Calculated properties

CsPt2Se3 (space group R-3m)
functional: r²SCAN+rVV10
ΔE(VB1–VB2): 0.06 eV

BaCaAmSbO6 (space group C2/c)
functional: r2SCAN
magnetization M: 0.60 μB/atom